Task: estimate the DFT-PBEsol result for ordered WGe0.6Si1.4 [Fmm2, No. 42].
Answer: density of states within about 0.4 eV of the Fermi level 0.174 states/eV per atom

Q: What does DFT-PBEsol give for CoPdNi2Si8 [Cm, No. 8] (+0.8% equibiaxial strain in (010))?
A: The density of states within about 0.4 eV of the Fermi level is 0.228 states/eV per atom, the energy relative to the unstrained cell is 1.345 meV/atom and the mean in-plane stress, positive in tension is 2.078 GPa.

Task: estimate the DFT (LDA) result for ordered WSe0.25Te1.75 [Pm, No. 6].
Answer: density of states within about 0.4 eV of the Fermi level 0.295 states/eV per atom

Task: estimate the DFT-PBEsol result for Hf2TiWSi8 [C222, No. 21] (sheared by +1.12% between the [001] and [100] axes).
Answer: density of states within about 0.4 eV of the Fermi level 0.305 states/eV per atom

Task: estimate the DFT-PBEsol result for Hf2TaTiO8 [Pm, No. 6].
Answer: density of states within about 0.4 eV of the Fermi level 0.320 states/eV per atom, spin polarisation near the Fermi level 63.38 % and largest spin moment on one atom 0.449 μB

Q: What does DFT-r2SCAN give for cubic perovskite BaRuO3?
A: The density of states within about 0.4 eV of the Fermi level is 0.291 states/eV per atom, the spin polarisation near the Fermi level is -42.73 % and the largest spin moment on one atom is 1.638 μB.

Task: estimate the PBE+D3(BJ) result for Nb2Mo2SSe7 [P3m1, No. 156] (+1% biaxial strain parallel to (0001), zero out-of-plane strain) (remark: doubtful).
Answer: density of states within about 0.4 eV of the Fermi level 0.383 states/eV per atom

Task: estimate the DFT-r2SCAN result for Sb3AlB2P6 [Cm, No. 8] (lattice fixed to that of Ga3AlB2P6).
Answer: density of states within about 0.4 eV of the Fermi level 0.319 states/eV per atom

Q: What does WC give for cubic Ti2C?
A: The density of states within about 0.4 eV of the Fermi level is 0.533 states/eV per atom.

Q: What does DFT-r2SCAN give for NaTe2O6 [Fd-3m]?
A: The density of states within about 0.4 eV of the Fermi level is 0.062 states/eV per atom.

Task: estimate the DFT-PBEsol result for TiRuO4 [Pmn21, No. 31] (ε = -2.25% along [001], all other strain components zero) (remark: doubtful).
Answer: density of states within about 0.4 eV of the Fermi level 0.412 states/eV per atom

Task: estimate the DFT-PBEsol result for TiIr3O8 [C2/m, No. 12] (5 GPa).
Answer: density of states within about 0.4 eV of the Fermi level 0.401 states/eV per atom

Q: What does DFT-PBE give for MnPd [C2/m, No. 12] (12 GPa)?
A: The density of states within about 0.4 eV of the Fermi level is 0.813 states/eV per atom and the largest spin moment on one atom is 3.245 μB.
When MnPd (P4/mmm) at ambient pressure is measured, the ordered moment is 4.4 μB (for Mn, neutron diffraction).

Task: estimate the DFT-PBE result for NbSn3S8 [P-6m2, No. 187] (lattice fixed to that of NbSn3Se8) (remark: doubtful).
Answer: density of states within about 0.4 eV of the Fermi level 0.368 states/eV per atom

Q: What does optB88-vdW give for Hf5S6Se2Te2 [Cm, No. 8] (ε = +2% along [100], all other strain components zero) (remark: doubtful)?
A: The density of states within about 0.4 eV of the Fermi level is 0.112 states/eV per atom.

Q: What does DFT-r2SCAN give for Sn2Mo2S7Se [P3m1, No. 156]?
A: The density of states within about 0.4 eV of the Fermi level is 0.157 states/eV per atom.